First-principles data

crystal; system; functional; remark; density of states at the Fermi level in cation plane 13 [per eV per cation]; density of states at the Fermi level in cation plane 14 [per eV per cation]; density of states at the Fermi level in cation plane 15 [per eV per cation]; density of states at the Fermi level in cation plane 16 [per eV per cation]; density of states at the Fermi level in cation plane 17 [per eV per cation]
PbTiO3(001) thin-film capacitor (polar tetragonal P4mm phase) with Rh-terminated RhAl(001) electrodes at zero bias (short circuit); 17 cation planes thick, ending in PbO, CsCl-type RhAl strained to fit the film, abrupt single-domain model, planes counted from the interface that the polarization points away from; r2SCAN+rVV10; "not checked against measurements; the electrode is strained by up to 7.8%"; 0.00024; 0.0012; 0.0038; 0.033; 0.11